Simulation summary

ZnGeAs1.5P0.5 (I-42d), random mixed crystal by HSE06 -> calculated E_g bowing factor 0.16 eV